Formula	Symmetry	System	Theory	Result
Hf3TaN4	Pmm2	neutral point defect C_i, supercell of 32 atoms	DFT (PBEsol)	density of states within about 0.4 eV of the Fermi energy 0.281 states/eV per atom
Mg3Rh3Ge	R-3m	neutral Mg vacancy, 28-atom cell	r2SCAN meta-GGA	mean radial shift ⟨Δr⟩ of the defect's first neighbours (negative if inward) -0.060 Å; maximum host-atom displacement 0.110 Å
AgGeTaO5	C2/c	neutral point defect V_Ag, supercell of 32 atoms	HSE12	computed widest gap in the density of states around EF 3.767 eV; computed E_LUMO − E_HOMO 0.000 eV; total magnetization of the cell 1 μ_B; largest local magnetic moment (spin contribution) 0.263 μ_B
La2WMoC3	Cm	(010) slab, slab thickness = 6.8 Å	r2SCAN meta-GGA	average nearest-neighbor distance 2.153 Å; separation of the film's two opposite outermost atomic planes 5.319 Å; shortest interatomic distance d_min 1.973 Å
Ba2Cu6P3	P-62m	-	r2SCAN meta-GGA	unit-cell parameter a 7.849 Å; unit cell dimension c 4.125 Å; ρ_calc 5.649 g/cm^3; average nearest-neighbor distance 2.481 Å; shortest interatomic distance d_min 2.268 Å
Sc2PdSi2	P4/mbm	(100) slab, slab thickness = 12.6 Å	DFT (PBEsol)	work function Φ 3.68 eV
RuCo2Ni	P-6m2	(11-20) slab, slab thickness = 7.7 Å	SevenNet-l3i5 (machine-learned potential)	specific surface energy 2.33 J m-2
Ti3Zn2O	P4132	(001) surface, 6.7 Å film	DFT (PBEsol)	density of states within about 0.2 eV of the Fermi energy 0.917 states/eV per atom